Computed values

Q: What does r2SCAN+U give for V₂F₅ (C2/c)?
A: The formation enthalpy is -3.06 eV/atom.